Computed values

When an iron-on-silicon substitution in beta-trisilicon tetranitride (No. 176) (charge -1, spin 5/2, about Cs symmetry, nucleus: N with 2 Si at 1.68 Å and 1 Fe at 1.89 Å, 1.89 Å from the atom with the most spin, mean of 2 alike) is calculated with HSE06, the ¹⁴N principal hyperfine coupling constant (smallest in magnitude) is 2.26 MHz, the ¹⁴N HFC principal value Aii (second largest in magnitude) is 3.89 MHz, the largest-magnitude principal value of the ¹⁴N hyperfine tensor is 5.24 MHz and the core-polarization contribution to the ¹⁴N isotropic hyperfine coupling constant is -1.42 MHz.

When interstitial F in wurtzite GaN (P63mc) (charge 0, spin 1/2, about Cs symmetry, nucleus: N with 4 Ga at 1.93 to 1.97 Å, 2.72 Å from the atom with the most spin) is calculated with HSE06 (remark: this charge is never the stable one), the ¹⁴N principal hyperfine coupling constant (smallest in magnitude) is 10.4 MHz, the ¹⁴N HFC principal value Aii (second largest in magnitude) is 10.5 MHz, the largest-magnitude principal value of the ¹⁴N hyperfine tensor is 23.3 MHz and the core-polarization contribution to the ¹⁴N isotropic hyperfine coupling constant is -4.12 MHz.

When the vacancy–oxygen complex (V_N–O_N) in wurtzite aluminium nitride (charge +1, spin 1/2, about Cs symmetry, nucleus: N with 4 Al at 1.88 to 1.89 Å, 4.75 Å from the atom with the most spin, mean of 2 alike) is calculated with HSE06, the ¹⁴N principal hyperfine coupling constant (smallest in magnitude) is 10.6 MHz, the ¹⁴N HFC principal value Aii (second largest in magnitude) is 10.7 MHz, the largest-magnitude principal value of the ¹⁴N hyperfine tensor is 15.1 MHz and the core-polarization contribution to the ¹⁴N isotropic hyperfine coupling constant is -1.20 MHz.

When P on Si's site in Si2N2O (Cmc21) (charge -2, spin 1/2, about C1 symmetry, nucleus: N with 2 Si at 1.63 Å, 2.68 Å from the atom with the most spin) is calculated with HSE06 (remark: this charge is never the stable one), the ¹⁴N principal hyperfine coupling constant (smallest in magnitude) is 22.3 MHz, the ¹⁴N HFC principal value Aii (second largest in magnitude) is 22.4 MHz, the largest-magnitude principal value of the ¹⁴N hyperfine tensor is 33.9 MHz and the core-polarization contribution to the ¹⁴N isotropic hyperfine coupling constant is -3.33 MHz.